r2SCAN meta-GGA run on wurtzite LiCl finished: 11 component of the elastic stiffness tensor in Voigt notation = 38.9 GPa, 12 component of the elastic stiffness tensor in Voigt notation = 21.5 GPa, 13 component of the elastic stiffness tensor in Voigt notation = 19.2 GPa, 33 component of the elastic stiffness tensor in Voigt notation = 39.3 GPa, 44 component of the elastic stiffness tensor in Voigt notation = 9.2 GPa
HSE06 + SOC run on β-Al2TiO5 (Cmcm, no. 63), electrons as charge carriers finished: maximum PF/τ at 300 K with a Seebeck coefficient of at least 100 μV/K in magnitude = 6.7 ×10¹⁰ W/(m K² s)
r2SCAN meta-GGA run on BaHgO2 (R-3m, no. 166) finished: Frohlich constant for electrons = 2.83, binding energy of the electron polaron = 101 meV, conduction-band polaron mass = 1.1 m0, hole Fröhlich coupling constant = 4.46, polaronic binding energy of a hole = 164 meV, ⟨ħω_LO⟩ = 35 meV
r2SCAN meta-GGA run on Zr5Sn3B (P63/mcm, no. 193) finished: average linear thermal expansion coefficient at 300 K = 8.0 10⁻⁶/K, mean αL (300–1000 K) = 8.3 10⁻⁶/K, αL (full QHA, 300 K) = 8.3 10⁻⁶/K, average Gruneisen parameter at 300 K = 1.45, (∂P/∂T)_V at 300 K = 2.7 MPa/K, zero-point volume expansion = 0.30 % of volume
r2SCAN + SOC run on KLaFe(CN)6 (P-31c), holes (remark: The holes are so heavy that they may hop rather than move in bands, which the calculation assumes) finished: thermoelectric power at 900 K and a carrier density of 1e+18 cm⁻³ = 796 μV K⁻¹, thermoelectric power at 900 K and a carrier density of 1e+19 cm⁻³ = 597 μV K⁻¹, thermoelectric power at 900 K and a carrier density of 1e+20 cm⁻³ = 399 μV K⁻¹, thermoelectric power at 900 K and a carrier density of 1e+21 cm⁻³ = 200 μV K⁻¹
r2SCAN meta-GGA run on Zr3GeO8 (I-42m) (remark: without LO-TO splitting) finished: highest Γ-point phonon frequency = 763 cm-1
PBEsol + SOC run on Ba3Al2Sn2 (Immm, no. 71) finished: Tc (μ* = 0.10) = 0.00 K, Tc (μ* = 0.16) = 0.00 K
HSE06 + SOC run on half-Heusler TiCoSb (F-43m), holes finished: largest ratio of power factor to scattering time at 300 K = 22 ×10¹⁰ W/(m K² s), largest ratio of power factor to scattering time at 600 K = 66 ×10¹⁰ W/(m K² s), largest ratio of power factor to scattering time at 900 K = 110 ×10¹⁰ W/(m K² s)
r2SCAN meta-GGA run on Cs2BiWO4(PO4) (Ibca, no. 73) finished: average on-site force constant of Cs = 39 N/m, average on-site force constant of Bi = 157 N/m, average on-site force constant of W = 1063 N/m, average on-site force constant of P = 952 N/m, average on-site force constant of O = 277 N/m
r2SCAN meta-GGA run on CrB-type ZrSi finished: Tc (μ* = 0.10) = 0.00 K, Tc (μ* = 0.16) = 0.00 K
r2SCAN+rVV10 run on BaYCuTe3 (Cmcm), at 300 K finished: κL along a in a single 100 nm grain = 2.0 W m-1 K-1, κL ∥ b (within one 100 nm grain) = 0.70 W m-1 K-1, κL ∥ c (within one 100 nm grain) = 1.1 W m-1 K-1
r2SCAN meta-GGA run on EuBi2O4Br (P4/mmm) finished: Eu-projected ⟨ωph⟩ = 138 cm-1, Bi-projected ⟨ωph⟩ = 111 cm-1, O-projected ⟨ωph⟩ = 380 cm-1, Br-projected ⟨ωph⟩ = 83 cm-1
r2SCAN meta-GGA run on BaHfS3 (Pnma, no. 62) finished: Frohlich constant for electrons = 1.31, binding energy of the electron polaron = 47 meV, conduction-band polaron mass = 0.43 m0, ⟨ħω_LO⟩ = 35 meV
PBEsol + SOC run on Ni3Sn4 (C2/m, no. 12) finished: ħω_p = 4.9 eV, rms Fermi velocity √⟨v_F²⟩ = 0.64 ×10⁶ m/s, electronic density of states N(EF) for both spin directions = 0.38 per eV per atom, electron–phonon coupling constant λ = 0.25, electron-phonon coupling parameter for transport = 0.26, phonon energy at which the cumulative transport electron-phonon coupling reaches half its total = 15 meV
r2SCAN meta-GGA run on fluorite-type CoSi2 finished: position of the strongest Raman peak = 345 cm-1
r2SCAN meta-GGA run on LiNbO2 (P63/mmc), at 300 K finished: v_median of heat carriers along the axis of largest κ = 3.8 km/s, κ-weighted median phonon lifetime for transport along the most conductive direction = 4.8 ps
r2SCAN meta-GGA run on Th2O(PO4)2 (Cmce) finished: root-mean-square displacement of Th along one axis at 298 K = 0.070 Å, root-mean-square displacement of P along one axis at 298 K = 0.075 Å, root-mean-square displacement of O along one axis at 298 K = 0.116 Å
r2SCAN+rVV10 and r2SCAN run on defect chalcopyrite CdIn2Se4 (I-4, no. 82) (remark: signs depend on the cell's orientation) finished: piezoelectric constant d14 = 9.4 pC/N, piezoelectric constant d15 = 0.6 pC/N, piezoelectric constant d31 = 0.5 pC/N, piezoelectric constant d36 = 11.5 pC/N
r2SCAN+rVV10 run on BaGa2As2 (P21/c, no. 14) (remark: without LO-TO splitting) finished: highest Γ-point phonon frequency = 257 cm-1
r2SCAN+rVV10 run on InSnSbSe (R3m) finished: phonon cut-off frequency ν_max = 181 cm-1, phonon band center = 107 cm-1, Debye temperature from the mean phonon frequency = 205 K, width of the widest forbidden frequency range between phonon bands = 7 cm-1, vibrational zero-point energy = 19.9 meV per atom, cv at 298 K = 0.224 J/(g K)
r2SCAN meta-GGA run on NdOF (Pnma) finished: Frohlich constant for electrons = 3.92, binding energy of the electron polaron = 228 meV, conduction-band polaron mass = 3.3 m0, hole Fröhlich coupling constant = 4.39, polaronic binding energy of a hole = 258 meV, polaron effective mass mp* (holes) = 5.3 m0
HSE06 + SOC run on Ba8Bi4O17 (P1, no. 1) finished: intrinsic electrical conductivity in the most conductive direction divided by the relaxation time at 900 K = 0.00049 ×10¹⁸ per Ω m s, undoped conductivity-to-relaxation-time ratio in the second most conductive principal direction at 900 K = 0.00047 ×10¹⁸ per Ω m s, σ/τ (no doping, third principal direction, T = 900 K) = 7e-07 ×10¹⁸ per Ω m s
r2SCAN meta-GGA run on ThNiSi (I41md, no. 109) finished: ħω_p = 3.1 eV, rms Fermi velocity √⟨v_F²⟩ = 0.30 ×10⁶ m/s, ω_log = 13 meV, coupling-weighted RMS phonon energy = 18 meV, EPC constant λ × second moment of the phonon energy ⟨ω²⟩ = 210 meV², phonon energy at which the cumulative electron-phonon coupling λ(ω) reaches half its total = 12 meV
r2SCAN meta-GGA run on γ-CuTi-type TiAg, 600 K (remark: metallic, and in good metals electrons carry most of the heat; by r2SCAN, their part is 71 W/(m K) at 300 K; the lattice part leaves out scattering by electrons, so may be too high) finished: lattice contribution to the thermal conductivity parallel to a = 5.1 W m-1 K-1, lattice thermal conductivity along the b axis = 5.1 W m-1 K-1, κph ∥ c = 1.4 W m-1 K-1